Calculated properties

With DFT (r2SCAN), we obtain for AlPO4 (P21) (remark: signs depend on the cell's orientation) an ionic Pockels tensor component r12^ion of 0.14 pm/V, an ionic Pockels tensor component r41^ion of -0.06 pm/V, an ionic Pockels tensor component r52^ion of -0.03 pm/V, an ionic Pockels tensor component r63^ion of -0.01 pm/V, an ionic Pockels tensor component r43^ion of 0.03 pm/V and an ionic Pockels tensor component r61^ion of -0.01 pm/V.
Calculations on electrons in Li4Sr3Ge2N6 (C2/m) with HSE06+SOC yield a thermopower at 600 K for a doping level of 1e+18 cm⁻³ of -522 μV K⁻¹, a thermopower at 600 K for a doping level of 1e+19 cm⁻³ of -332 μV K⁻¹, a thermopower at 600 K for a doping level of 1e+20 cm⁻³ of -189 μV K⁻¹ and a thermopower at 600 K for a doping level of 1e+21 cm⁻³ of -73 μV K⁻¹.
Calculations on BaAu2SiTe4 (I222, orthorhombic) (absolute temperature 300 K) with r²SCAN+rVV10 yield a frequency at which the normalised accumulated lattice thermal conductivity reaches 50% of 24 cm-1 and a frequency at which the normalised accumulated lattice thermal conductivity reaches 90% of 70 cm-1.
With HSE06+SOC, we obtain for n-type carriers in Ba2Pd(PO4)2 (C2/m, monoclinic) a thermopower at 300 K for a doping level of 1e+18 cm⁻³ of -720 μV K⁻¹, a thermopower at 300 K for a doping level of 1e+19 cm⁻³ of -522 μV K⁻¹, a thermopower at 300 K for a doping level of 1e+20 cm⁻³ of -322 μV K⁻¹ and a thermopower at 300 K for a doping level of 1e+21 cm⁻³ of -111 μV K⁻¹.